Computed values

Crystal  Case  Theory  Remark  Result
clean (111) surface of platinum  Xe atom (bonded to Pt of the surface) of reacted XeF2 (split into Xe (on Pt) and 2 × F (on Pt)), coverage 0.94 × 10¹⁴ cm⁻²  PBEsol ΔSCF on r2SCAN+rVV10 geometries  its lab check passed, but had no case like this; other products may be lower  Xe 3d5/2 BE (vs. E_F, one-point calibration to experiment) 668.69 eV
bare MgO(100)  Xe atom (no bond to the surface) of reacted XeF2 (split into Xe (with no bond to the surface) and 2 × F (on Mg)), coverage 0.71 per nm²  HSE06 ΔSCF on r2SCAN+rVV10 geometries  its lab check passed, but had no case like this; other products may be lower  Xe 3d5/2 BE (vs. E_vac of the adsorbate-free surface, one-point calibration to experiment) 675.13 eV